Simulation summary

## gaseous O2CH⁺, singlet, rearranged, cation of: the neutral radical of the formato ligand
ωB97X-D3(BJ) results
least positive Hirshfeld charge on one O atom: 0.04 e
most positive Hirshfeld charge on one O atom: 0.06 e

## gaseous HCOOMe⁻, doublet, in loosely held pieces, anion of: methyl formate
ωB97X-D3(BJ) results
remark: the ion is at best metastable
least positive Hirshfeld charge on one O atom: -0.47 e
most positive Hirshfeld charge on one O atom: -0.44 e
Hirshfeld spin population on each O atom: 0.00